DFT results

Task: estimate the PBEsol at r2SCAN's lattice result for substitutional N on the O site adjacent to a La-site vacancy in hexagonal lanthanum(III) oxide (charge +4, at a 4-fold site of O, C1 symmetry, local vibrational mode: the 2nd highest of 6) (remark: its lab check passed, but had no case like this).
Answer: harmonic wavenumber 1312 cm-1

Task: estimate the r2SCAN meta-GGA result for Br in an interstitial position in TiAlN2 in I41/amd (another low site, Br takes a site of N and pushes that atom out, Br next to 3 Al and 3 Ti and 11 N, host N displaced off the lattice sites, 0.10 Å from the nearest ideal N site) (remark: not checked against measurements; the small cell strains the interstitial, raising its energy).
Answer: relative energy (above r2SCAN's most stable site, which has Br next to 3 Al and 3 Ti and 8 N, host N displaced off the lattice sites; without zero-point energy) 0.07 eV

Task: estimate the rev-vdW-DF2 result for the band of the Si-O stretch of OH bonded to Si (mixed with the motion of the slab's own bonds; bend of OH bonded to Si; the higher in wavenumber of 2 such; 6 modes per cell) at the reacting site after the step Hf-O-H* + HfCl4 → Hf-O-HfCl3* + HCl (earlier: HfCl4 binds at O-H and loses Cl as HCl, then H2O replaces the grafted group's Cl with OH, releasing HCl (three times)) on alpha-cristobalite SiO2 (101) surface carrying 4.9 × 10¹⁴ single silanols/cm² (1.6 nm² cell) (remark: the product may have lower forms).
Answer: mean length of the stretching bonds 1.633 Å

Task: estimate the DFT (PBEsol) result for O on Se's site next to O on Se's site in 2H-WSe2 in P63/mmc (2H polytype, at the measured lattice, charge 0, D3h symmetry, local vibrational mode: the 2nd highest of 4, shared by the defect's O and O).
Answer: harmonic wavenumber 488 cm-1